| compound | case | functional | remark | log10 surface mass diffusivity δD [cm³/s], stoichiometric crystal, across [-110], 100 °C | log10 surface mass diffusivity δD [cm³/s], stoichiometric crystal, across [-110], 300 °C | log10 surface mass diffusivity δD [cm³/s], stoichiometric crystal, across [-110], 400 °C |
|---|---|---|---|---|---|---|
| the Si vacancy on Mo/Si-terminated C11b MoSi2(110) | ideal cut | r2SCAN + transition-state theory with r2SCAN vibrations | this method missed its lab check on pure metals' adatoms; this ideal face wouldn't be stable in equilibrium; may not be converged with the cell's size | -34.9 | -26.3 | -23.9 |